DFT results

Sc2AlGaN4 (Cm); GGA-PBEsol; formation energy per atom: -1.33 eV per atom
InBC (P-6m2, no. 187); r²SCAN; formation energy per atom: 0.37 eV per atom
TaZrSi2 (tantalum zirconium silicide) (Pmc2_1, no. 26); GGA-PBEsol (remark: doubtful: it includes the strain energy of another functional's geometry); formation energy per atom: -0.75 eV per atom
EuFe2Co2Ge2 (europium iron cobalt germanide) (Pnnm, no. 58); PBE+U; formation energy per atom: -0.19 eV per atom
Co-Au-In compound CoAuIn3 (P3m1, no. 156); MACE-MPA-0 (machine-learned potential); formation energy per atom: -0.05 eV per atom
Ir-Co compound IrCo2 (C2/m, no. 12); MACE-MPA-0 (machine-learned potential); formation energy per atom: 0.05 eV per atom
Pb2SnHgTe4 (lead tin mercury telluride) (I4/mmm, no. 139); MACE-MPA-0 (machine-learned potential); formation energy per atom: -0.29 eV per atom
LiAu2Sb2 (lithium gold antimonide) (I4/mmm, no. 139); GGA-PBE; formation energy per atom: -0.09 eV per atom
Tl4C2TeSe (R3m, no. 160); PET-OMAD-S (machine-learned potential); formation energy per atom: 0.83 eV per atom
CaZn2Si2 (calcium zinc silicide) (Imm2, no. 44); GGA-PBEsol; formation energy per atom: -0.27 eV per atom
strontium sulfite (P2_1/m, no. 11); DFT-LDA; formation energy per atom: -2.70 eV per atom; vs observed: SrSO3 (phase not stated): formation enthalpy = -1177 kJ/mol (298 K)
Au-Cu-In compound AuCu2In (F-43m, no. 216); rVV10; formation energy per atom: 0.02 eV per atom
Na3LiFe4O8 (sodium lithium iron oxide) (C2/m, no. 12); PBE+U; formation energy per atom: -1.83 eV per atom
ordered In0.5Ga0.5P (P3m1, no. 156); revTPSS; formation energy per atom: -0.22 eV per atom
NaHgCl2 (sodium mercury chloride) (P4/mmm, no. 123); PET-OMat-S (machine-learned potential); formation energy per atom: -1.15 eV per atom
AlIn2BSb4 (Cm, no. 8); GGA-PBEsol; formation energy per atom: 0.19 eV per atom